First-principles data

Ni6Te3Se in R3 | MACE-MPA-0 (machine-learned potential) | elastic constant C44: 33.14 GPa | Poisson's ratio (Hill average): 0.312 | longitudinal speed of sound in a polycrystal: 4.096 km/s | transverse speed of sound in a polycrystal: 2.140 km/s | elastic Debye temperature: 277.1 K
Cu2SiSeTe2 in Cmc2_1, No. 36 | PET-OMat-S (machine-learned potential) (remark: without LO-TO splitting) | highest zone-center phonon: 350 cm⁻¹
Ga3AlSb4 in P-43m, at 4 GPa | HSE06 | calculated smallest direct gap: 1.362 eV
Y2LuCd3 in P-3m1, No. 164 | r2SCAN | calculated band gap: 0.00 eV